Q: What does PBE give for BaNi₈P₄ (I4/m)?
A: The lattice constant a is 9.886 Å and the c is 3.649 Å.